Computed values

compound & system & functional & remark & result \\
\hline
O vacancy with added N near the interface of orthorhombic Hf0.5Zr0.5O2(100) on amorphous SiO2 & d = 0.3 Å from interface 1, in the o-Hf$_{0.5}$Zr$_{0.5}$O$_{2}$ region & HISS & one site in one model; the passivant doesn't stay bonded at the defect; includes a wider rearrangement of the stack; the same calculation in HSE06 missed its lab check & transition level above valence band of orthorhombic Hf0.5Zr0.5O2 (+4/+3) 2.04 eV \\
CH2CNC* dissociation into CH2C* and CN* on Ru(0001) & - & harmonic transition-state theory on optB88-vdW//rev-vdW-DF2 & the same calculation in rev-vdW-DF2 missed its lab check on barriers & log10 of the forward rate constant in s⁻¹ (200 °C) 9.1; log10 of the forward rate constant in s⁻¹ (300 °C) 9.9; log10 of the forward rate constant in s⁻¹ (400 °C) 10.4; log10 of the backward rate constant in s⁻¹ (300 °C, per site at unit coverages) 1.9 \\